Calculations on an isolated [110] nanowire with a diameter of 0.55 nm, made of cubic scandium trialuminide [#221] (8 atoms/cell, cell formula Al₆Sc₂, competing magnetic solution, m_max = 0.06 μ_B, Σm_i = 0.12 μ_B) with r²SCAN (remark: not checked against measurements; another spin state competes) yield a ballistic Landauer conductance normalised to wire cross-sectional area (axial current, 300 K) of 1.10 ×10¹⁵ S/m².

With r²SCAN, we obtain for an isolated [10-10] nanowire with a diameter of 0.57 nm, made of hexagonal tantalum(III) nitride [#187] (periodic Ta₆N₆ cell of 12 atoms, competing spin-unpolarized solution) (remark: not checked against measurements; not relaxed again in its lowest spin state; another spin state competes; the magnetic state may be spurious) a ballistic Landauer conductance normalised to wire cross-sectional area (axial current, 300 K) of 0.0097 ×10¹⁵ S/m².